Simulation summary

Crystal	Space group	Case	Method	Remark	Result
reaction of H2O2 with GeF3–OGe(OH)3 (model compound for GeO2) in water that cleaves the Ge–O linkage but not the reagent's O–O bond	-	3 extra explicit H2O, [etchant] = 1 M, associative pathway	ωB97M-V/SMD//B3LYP-D4	this method missed its lab check; the change with temperature is unreliable	free energy of activation ΔG_act (80 °C, max. rise from reactants or any prior minimum) 44.7 kJ mol⁻¹; per-bond log10 TST rate (rate in s⁻¹) for 1 M etchant at T = 80 °C 6.3
gallium arsenide	F-43m, No. 216	Tl replacing Ga at the coherent twin interface with (111) twin plane, ortho-twin, in the 0 charge state	r2SCAN (VASP)	-	V_rel (far from the fault) 13.2 Å^3
(111) surface of iridium with 25% of its fcc hollows occupied by oxygen in a 2×2 superstructure	-	surface Ir atom (bonded to 9 Ir, and to F of the adsorbate; 1.3 Å below the adsorbate-free surface's top heavy atom) beside intact adsorbed BF3, adsorption density 0.98 nm⁻²	r2SCAN on r2SCAN+rVV10 geometries	a bond of the surface opens	initial-state Bader charge of Ir (no core hole) 0.19 e; final-state Bader charge of Ir, including the core-hole charge 0.01 e
homogeneous gas reaction in which MoOCl4 and AlH(CH3)2 swap ligands to yield MoH(O)Cl3 and Al(CH3)2Cl	-	-	PW6B95-D3(BJ)//ωB97X-D3(BJ)	not checked against measurements; a lower saddle may exist	singlet TS enthalpy at 298 K with respect to the isolated reactants (step 2 of 2) -114.1 kJ mol⁻¹
low-density amorphous structure of InGaZnO4 at 5.53 grams per cubic centimetre	-	In atom (with a share of the trapped electrons; neighbours O at 2.05, 2.14 and 2.18 Å; nearest metal In at 2.93 Å; 2.65 Å from the defect) at an O vacancy holding one H (charge -1; as H on metal; the missing O was bonded to 3 In and 1 Ga; nearest metals Ga at 2.0 Å, In at 2.2 Å, In at 2.3 Å, In at 2.7 Å and In at 3.0 Å)	LAK on r2SCAN geometries	such values missed their lab check, which had only other elements; a learned potential made the glass; metals trap two of the electrons, and in HSE06 such forms are almost never as stable as charge +1	indium-115 quadrupolar coupling C_Q 188 MHz; electric field gradient asymmetry parameter 0.71
anatase TiO2 co-doped with 2 Ga substituting for Ti and 2 interstitial H per 8 formula units	-	most stable configuration found, fully relaxed cell, P21 symmetry, ideal anatase axes with a ≤ b	DFT-LDA	the same calculation in r2SCAN+rVV10 missed its lab check	polar soft-mode frequency ωSM along a 256 1/cm; soft-mode frequency ωs in the b direction 256 1/cm; soft phonon frequency for polarization along c 308 1/cm; Δε_soft/ε_ion along a 0.17; ratio of the soft-mode dielectric strength to the ionic permittivity along b 0.17; fraction of the c-axis ionic permittivity due to the soft mode 0.19
HfO2 with the monoclinic P21/c structure, Ca acceptors on 3.12% of the cation sublattice, O-site vacancies (1.56%) providing charge compensation	-	epitaxially strained to the (111) plane of the polar phase at +3% biaxial strain, in its own lowest-energy orientation, single Hf31CaO63 SQS	DFT-LDA	not checked against measurements	mean static dielectric constant at fixed strain 18.3; static ε^S33 in the film frame, long axis at ~55° and twofold axis at ~55° to the film normal, normal within the obtuse monoclinic angle 18.8; ε∞ (mean) 5.04; smallest principal component of the clamped static dielectric tensor 15.1; intermediate principal static κ at fixed strain 19.4; largest principal static dielectric constant at fixed strain 20.5
clean W(110)	-	ordered monolayer of the thiol C10H5F17S (R-SH → RS* + ½ H2, R = 1H,1H,2H,2H-perfluorodecyl)	rev-vdW-DF2	not checked against measurements; a small difference, which magnifies errors	differential reaction energy per molecule from 2.36 to 2.83 molecules/nm² (negative = favorable) -2.7 eV; differential reaction energy per molecule from 2.83 to 3.54 molecules/nm² (negative = favorable) -2.9 eV
homogeneous gas reaction in which CuCl and BH3 swap ligands to yield CuH and BH2Cl	-	-	CCSD(T)//ωB97X-D3(BJ)	not checked against measurements	ΔrH(298 K) 21.4 kJ mol⁻¹
thermal atomic layer deposition of WSi2 from W(C6H6)2, followed by SiCl4 and then H2, on the Si-terminated (112) surface of tetragonal WSi2	-	doses: 10 Pa for 2 s then 100 Pa for 10 s then 100 Pa for 10 s, with 5 s purges	a mean-field microkinetic model on rev-vdW-DF2 (worse than guessing on published processes)	this model missed its lab check; the model has no sink for the precursor's carbon, so any that stays limits growth; some by-products' volatility is assumed; no growth of WSi2, with solid WC favoured; that may be false, as this functional puts deposition too far uphill	net growth per cycle (GPC) of Si at 400 °C 0.12 atoms/nm²; net growth per cycle (GPC) of W at 400 °C 0.057 atoms/nm²
polar orthorhombic Hf0.5Zr0.5O2 (space group Pca2_1) with 12.5% of the cations replaced by La and 12.5% by Nb	-	at zero stress, single quasirandom Hf12Zr12La4Nb4O64 supercell without domain walls, tensor axes: 1 long axis, 3 along P (P = 0 in fluorite)	DFT (PBEsol)	not checked against measurements; uncertain, as one strain is very soft; linear only in small strains	piezoelectric strain coefficient d33 -19.4 pm/V; piezoelectric strain coefficient d31 -28.6 pm/V; piezoelectric strain coefficient d32 3.2 pm/V; piezoelectric strain coefficient d15 -3.9 pm/V; piezoelectric strain coefficient d24 22.2 pm/V
a free-standing (110) film of 8 cation layers cut from monoclinic (P21/c) ZrO2	-	with 1 NH3 taken up on each face per 39 Å² cell	r2SCAN+rVV10	not checked against measurements	⟨q_Bader⟩ of cations in cation layer 1 (surface layer = 1, average of both faces) 2.60 e; ⟨q_Bader⟩ of cations in cation layer 2 (surface layer = 1, average of both faces) 2.66 e; ⟨q_Bader⟩ of cations in cation layer 3 (surface layer = 1, average of both faces) 2.67 e; ⟨q_Bader⟩ of cations in cation layer 4 (surface layer = 1, average of both faces) 2.67 e
baddeleyite-type hafnium oxide	-	(N_{i} + H_{i}) complex, global-minimum configuration found for each charge state	HSE06 hybrid DFT	not checked against measurements	change in defect formation energy at -1.5% volumetric strain under hydrostatic deformation, charge state 0 52 meV; change in defect formation energy at +1.5% volumetric strain under hydrostatic deformation, charge state 0 -59 meV; strain-induced shift in formation energy under -2% in-plane biaxial strain on (001), charge state q = 0 212 meV; strain-induced shift in formation energy under +2% in-plane biaxial strain on (001), charge state q = 0 -158 meV; ΔEf (q = 0) at -1% strain under uniaxial stress along [100] -26 meV; ΔEf (q = 0) at +1% strain under uniaxial stress along [100] 28 meV
amorphous SiO2 film surface with an areal OH density of 4.1/nm²	-	butanethiol adsorbed, A = 1.45 nm², P = 10 Pa	transition-state theory on rev-vdW-DF2//r2SCAN+rVV10	not checked against measurements; one patch of a glass that a learned potential made; the slab has a lower form	base-10 logarithm of the equilibrium fractional coverage of the intact adsorbate at 250 °C, without reactions -5.6
S at the Σ9 (221)[1-10] symmetric tilt grain boundary in fcc Cu	-	one solute atom per 0.77 nm²	RPBE	the same calculation in r2SCAN missed its lab check	impurity segregation energy from substitutional solution in bulk copper, energetically most favourable site (negative if bound) -0.60 eV
one added water molecule (whole or as two hydroxyls) in amorphous In-Ga-Zn oxide (In:Ga:Zn = 2:1:2)	-	at a site beside a void where it rests at charge 0 as two hydroxyls, with O bonded to In at 2.10 Å, In at 2.12 Å, and O bonded to Zn at 2.06 Å, Zn at 2.16 Å, In at 2.32 Å, Fermi level at the conduction band minimum, against water vapour	r2SCAN meta-GGA	a learned potential made the glass; not checked against measurements, and a related check on crystals missed; without dispersion; one site in one model; includes a lasting rearrangement of the glass	energy required to form the defect in charge state 0 -1.37 eV
gas-phase ion-pair formation e⁻ + tBuCl → tBu⁺ + Cl⁻ + e⁻	-	parent molecule: tert-butyl chloride	CCSD(T)//ωB97X-D3(BJ)	not checked against measurements	0 K thermochemical threshold energy 6.89 eV
the gas-phase reaction Al(N(CH3)2)2(Me-amd) → Al(CH3NC(CH2)NCH3)(N(CH3)2) + HN(CH3)2	-	Me-amd: N,N'-dimethylacetamidinate	transition-state theory on ωB97M-V//PBE0-D3(BJ) with Lindemann falloff	this method missed its lab check on main-group rates; the saddle lies below the separated products	log10 of the pressure-dependent rate constant in s⁻¹ at 300 °C and 100 Pa of N2 -4.6
excess oxygen atom in a-Ru72B28	-	in one cell, at the most stable site, with nearby atoms B 1.40, B 1.44, Ru 2.03 Å away	r2SCAN meta-GGA	a learned potential made the glass	Bader charge on O -1.58 e; estimated partial volume per O atom 8.3 Å^3; maximum host-atom displacement (B atom) 0.69 Å
GaPPt5	P4/mmm, No. 123	r2SCAN-optimized geometry	HSE06 + Boltzmann transport with a constant mean free path	not checked against measurements; the lattice has imaginary phonons at 295 K in one or more functionals	Δρ⊥/ρ0 (orbital, averaged over three axes, Bλ = 100 T·nm) 1.3 %; Δρ⊥/ρ0 (orbital, averaged over three axes, Bλ = 1000 T·nm) 45 %; longitudinal orbital MR ratio [ρ(B) − ρ(0)]/ρ(0) at Bℓ = 100 T nm, three-axis mean 0.34 %; longitudinal orbital MR ratio [ρ(B) − ρ(0)]/ρ(0) at Bℓ = 1000 T nm, three-axis mean 8.8 %
gas-phase dissociation SeMe(SMe)⁻ → Se(SMe) + CH3⁻	-	-	ωB97M-V//ωB97X-D3(BJ)	not checked against measurements	dissociation energy (T = 0 K) 2.61 eV
Si-N bond scission by aqueous H3PO4 in Si(NH2)3-NHSi(OH)3 (a model cluster for Si3N4)	-	3 extra explicit H2O, [etchant] = 1 M, associative pathway	ωB97M-V/SMD//B3LYP-D4	this method missed its lab check	electronic energy ΔE of the prereaction complex referenced to the free reactants -106.1 kJ mol⁻¹; electronic energy change from the isolated reactants to the first TS (silicon–oxygen bond formation and hydrogen transfer) -75.9 kJ mol⁻¹; electronic energy of the first intermediate (adduct) relative to the separated reactants -170.1 kJ mol⁻¹; electronic energy of the second saddle point (H transfer) relative to the separated-reactant asymptote -114.7 kJ mol⁻¹; electronic energy of the second reaction intermediate (adduct) measured from the reactants at infinite separation -136.6 kJ mol⁻¹; E_elec(TS3, H transfer) − ΣE_elec(isolated reactants) -128.6 kJ mol⁻¹
amorphous ternary oxide containing gallium and zinc in a mole ratio of 1 to 2	-	H atom (of a hydroxyl; nearest O at 0.971 and 2.26 Å; its O has Zn at 2.02 Å (which has 4 O), Zn at 2.05 Å (5 O)) at an O vacancy holding two H (charge +2; as one H on metal and a hydroxyl; the missing O was bonded to 1 Ga and 3 Zn; nearest metals Ga at 1.9 Å, Zn at 1.9 Å, Zn at 2.1 Å, Zn at 2.8 Å and Zn at 3.3 Å)	HSE06 on r2SCAN geometries	such values missed their lab check, which had only other elements; a learned potential made the glass	²H QCC (C_Q) 0.288 MHz; electric field gradient asymmetry parameter 0.01
rhodium	Fm-3m, No. 225	bound vacancy–iodine pair, I coordinated by 12 Rh	r2SCAN meta-GGA	-	closest I-Rh contact 2.75 Å; off-center displacement of I from the vacancy at the nearest ideal Rh site 0.00 Å
beta-silicon nitride	-	P_{N}, 6h N site, charge +1, 1 unpaired electron, no free-carrier scattering, 1e20 defects/cm³, 300 K, relaxation-time approximation	PBEsol (partly with r2SCAN force constants) + T-matrix and Boltzmann transport	the same calculation in r2SCAN missed its lab check on dopants that give free carriers; the defect's scattering is probably a little low; leaves out scattering by the defect's spin or reorientation; this method makes the pure crystal's conductivity far too high; rough, as an atom is too loosely held to be harmonic	frequency below which phonons contribute 50% of κL 4.4 THz; phonon mean free path at 50% cumulative thermal conductivity 68 nm
[CrO2(O2)(H2O)] = [CrO2(O2)(OH)]⁻ + H⁺ in aqueous solution	-	ligand, in any protonation state: peroxide	PBE0-D3(BJ)/SMD//B3LYP-D4 with 12 explicit outer waters	the same calculation in ωB97M-V/SMD missed its lab check; the method's mean absolute error on like measurements is 2.2 log units	acidity constant pK_a at 25 °C 2.0
elementary step CCHO* + * → CCO* + H* on Ru(10-11)	-	-	rev-vdW-DF2	-	breaking C-H bond distance at the TS 1.40 Å; magnitude of the imaginary vibrational wavenumber at the saddle point, slab kept rigid 261 1/cm; net QTAIM charge on the adsorbate in the transition state -0.71 e; zero-point energy contribution to the forward activation barrier -0.13 eV
a shorted capacitor of wurtzite Al0.67Sc0.33N (0001) between Pt(111) electrodes	-	8 cation planes thick, ordered alloy with zigzag chains of the rarer cation, fcc Pt strained to fit the film, abrupt single-domain model, with 1/3 N removed and 1/3 O added for each outermost cation at its top interface, polarized toward the top interface	LDA on r2SCAN+rVV10 geometries	not checked against measurements	E⊥ in the film (normal to the film plane, negative if opposing P) -1.8 MV/cm
half-monolayer (2×1) phase of O in triply coordinated sites on Mo(110)	-	surface Mo atom (bonded to 2 O and 10 Mo, and to N of the adsorbate; 1.1 Å below the adsorbate-free surface's top heavy atom) beside intact adsorbed Hf(NMe2)4, adsorption density 0.89 nm⁻²	r2SCAN+rVV10	partly dissociated, with a bond stretched by over 18%; at best metastable, as a reacted form is lower	smallest bonded Mo–O distance 2.06 Å; Mo-O bond length (max) 2.16 Å; shortest Mo–Mo bond 2.51 Å; longest Mo-Mo bond distance 3.24 Å; Mo(surface)-N(adsorbate) bond distance 2.47 Å
silyl-transfer reaction SiHCl3 + SiH4 → SiH3SiHCl2 + HCl in the gas phase	-	-	CCSD(T)//ωB97X-D3(BJ)	not checked against measurements	ΔrH(298 K) 96.0 kJ mol⁻¹
amorphous Al2O3 with 7.2 OH per nm²	-	surface Al atom (bonded to 4 O, and to N of the adsorbate; 1.5 Å below the adsorbate-free surface's top heavy atom) beside intact adsorbed NH, coverage 0.90 per nm²	HSE06 ΔSCF on r2SCAN+rVV10 geometries	one small patch, and a learned potential made the glass; the surface is metastable, as it has a lower form; its calibration, in a metal, may not carry over; at best metastable, as a reacted form is lower; a bond of the surface opens	EB(Al 2p3/2) (adsorbate-free surface E_vac = 0, calibrated to one experimental line) 79.93 eV
Ta(NH3)I2* decomposition to TaI2* and NH3* over the N-terminated (10-11) facet of epsilon-TaN	-	-	harmonic transition-state theory on RPBE//rev-vdW-DF2	-	200 °C forward rate constant, log10(k/s⁻¹) 4.2; 300 °C forward rate constant, log10(k/s⁻¹) 5.9; 400 °C forward rate constant, log10(k/s⁻¹) 7.1; log10 kb (s⁻¹ per site, unit coverages) at 300 °C 5.1